Calculated properties

According to one-shot HSE06 on r2SCAN+rVV10 orbitals and geometries, a slab model of the monoclinic ZrO2 (110) surface (P21/c, free-standing, 8 cation layers) (adsorbate: O as peroxide, atoms added per face per cell: 3, cell area: 39 Å²) (remark: not checked against measurements; the k-mesh can miss a band edge) has a bulk-referenced electron affinity (average of the two surfaces) of 3.31 eV. According to r2SCAN+rVV10, a free-standing (010) film of 6 cation layers cut from monoclinic (P21/c) HfO2 (at -1.5% biaxial strain, bare) (remark: not checked against measurements; the k-mesh can miss a band edge) has a bulk-referenced electron affinity (average of the two surfaces) of 3.73 eV.